DFT results

Within HSE06, a Be dopant on an In site in bixbyite In2O3 (Ia-3, no. 206) (charge 0, spin 1/2, on the In site with 6 O at a mean 2.19 Å, about C1 symmetry, nucleus: In with 6 O at 2.09 to 2.21 Å, 2.18 Å from the atom with the most spin) (remark: a lower, rearranged state exists) is found to have a NQCC of ¹¹⁵In of -177 MHz, an electric field gradient asymmetry parameter of 0.24, a N↑ − N↓ in the atom's Voronoi cell of -0.009 electrons, a s-orbital spin population in the atom's PAW sphere of -0.005 electrons, a p-projected spin magnetization within the atom's PAW sphere of -0.007 electrons and an atomic d spin population ρ_d (PAW sphere) of -0.001 electrons.